Computed values

Crystal & Symmetry & Case & Functional & Remark & Mean electron effective mass [m_e] \\
\hline
Cd$_{5}$HgS$_{2}$Se$_{4}$ & P1 & - & PBEsol & - & 0.04 \\
TeSe$_{2}$ & C2 & freestanding sheet, 1 layer thick & LDA & doubtful & 0.49 \\
In$_{3}$GaBP$_{2}$As$_{3}$ & C2 & - & r2SCAN & - & 0.08 \\
AsSBr & P2$_{1}$/m & - & r2SCAN+D3(BJ)-ATM & doubtful & 0.39 \\
SrPb2O2Cl2 & C2/m & - & r2SCAN+rVV10 & - & 0.57 \\
MnPd$_{2}$O$_{6}$ & P-31m & freestanding sheet, 2-layer slab & rVV10 & - & 0.81 \\
CaCuTeF & P4/nmm & - & r2SCAN & - & 1.76 \\
ordered GaSe$_{0.75}$S$_{0.25}$ & C2/m & - & rVV10 & - & 0.10 \\